Simulation summary

Task: estimate the HSE06 result for the Ir2Si (001) surface in Pnma (7.6 Å slab).
Answer: work function φ 5.10 eV

Task: estimate the LDA+SOC result for a film with its surfaces parallel to the (110) planes of Ti2MoAl (~14 Å thick).
Answer: work function φ 4.75 eV

Task: estimate the r²SCAN result for the Nb5Ir4Rh (101) surface in P4/mmm (5.6 Å slab).
Answer: work function φ 4.14 eV

Task: estimate the r²SCAN+rVV10 result for the Ta2Nb2CrN5 (110) surface in I4mm (4.3 Å slab) (remark: not the ground state).
Answer: work function φ 3.12 eV

Task: estimate the r²SCAN result for the UCuPO (100) surface in P4/nmm (3.7 Å slab).
Answer: work function φ 3.86 eV

Q: What does r²SCAN give for the Pd5Se2 (001) surface in C2/c (13.6 Å slab)?
A: The work function φ is 4.99 eV.

Q: What does r²SCAN give for the (0001) surface of CaPd3Au2 in R-3m (14.0 Å film)?
A: The work function φ is 3.70 eV.

Q: What does HSE06 give for the (001) surface of AuO in C2/c (10.2 Å film)?
A: The work function φ is 5.99 eV.

Q: What does HSEsol give for the La3RuIn (10-10) surface in P63/mmc (13.0 Å slab)?
A: The work function φ is 2.96 eV.

Task: estimate the GGA-PBEsol result for the (100) surface of YRh2Zn2 in P4/mbm (10.8 Å film).
Answer: work function φ 4.52 eV

Q: What does HSE06 give for the (11-20) surface of In2CoNiSb2 in R3m (6.5 Å film)?
A: The work function φ is 4.55 eV.

Q: What does rev-vdW-DF2 give for the TaPd2Cu (110) surface in P4/mmm (10.0 Å slab)?
A: The work function φ is 4.71 eV.

Task: estimate the HSE06 result for the (100) surface of YPd5Al2 in I4/mmm (6.1 Å film) (remark: doubtful).
Answer: work function φ 4.13 eV

Q: What does HSE06 give for the L12 ZrPt3 (111) surface (9.2 Å slab)?
A: The work function φ is 5.16 eV.

Task: estimate the r²SCAN result for the Ti2TaSi6 (001) surface in C222 (6.5 Å slab).
Answer: work function φ 3.93 eV

Task: estimate the r²SCAN result for the Ti2TaFe (110) surface in P4/mmm (8.4 Å slab).
Answer: work function φ 4.33 eV

Q: What does GGA-PBEsol give for the IrAl3 (100) surface in P42/mnm (13.1 Å slab)?
A: The work function φ is 4.41 eV.

Task: estimate the r²SCAN result for the CoNi3Cu2 (100) surface in Pmn21 (7.4 Å slab).
Answer: work function φ 4.34 eV

Q: What does mBEEF give for the PtSeTe (010) surface in P21/m (9.8 Å slab)?
A: The work function φ is 5.21 eV.

Task: estimate the BLYP result for the Sr2AlO4 (001) surface in I4/mmm (12.4 Å slab).
Answer: work function φ 3.46 eV

Task: estimate the r²SCAN+rVV10+SOC result for a 2D form of HfMoSn3Se10 in Cm (2 layers thick).
Answer: work function φ 5.68 eV

Q: What does r²SCAN give for the FePdP (100) surface in P4/nmm (7.2 Å slab)?
A: The work function φ is 4.97 eV.

Task: estimate the GGA-PBEsol result for the (101) surface of AuAg4 in I4/mmm (8.5 Å film).
Answer: work function φ 4.40 eV

Q: What does HSE12s give for the VSi2O6 (001) surface in C2/c (7.5 Å slab) (remark: doubtful: this k-mesh is coarse for a metal)?
A: The work function φ is 6.67 eV.